* α-cristobalite SiO2(101) with 4.9 single silanols per nm², reaction O-HfBr3* + H2S → O-HfBr2(SH)* + HBr (co-reactant's ligand exchange; following O-H* + HfBr4 → O-HfBr3* + HBr; the grafted Hf is bonded to one O and one OH of the surface), 1.63 nm² cell: RPBE//r2SCAN+rVV10 (remark: not checked against measurements) ΔE_ads before reaction (negative if bound) 0.02 eV, reaction energy from separated reactants to separated products 0.64 eV, best-site reaction energy including product desorption, from separated reactants to separated products (best of the sites found) 0.54 eV, energy change from separated reactants to products still adsorbed on the surface 0.63 eV, desorption energy of the gaseous product 0.00 eV
* IGZO (P2/m), Ir_Ga defect, cation-ordered structure, total magnetic moment 1 μB for q = +1 and 2 μB for q = 0: r²SCAN (remark: such energies were too low in their lab check) vertical photoionization energy for electron emission from charge state 0 1.40 eV, vertical emission energy for radiative capture of a hole by the defect in charge state 0 0.40 eV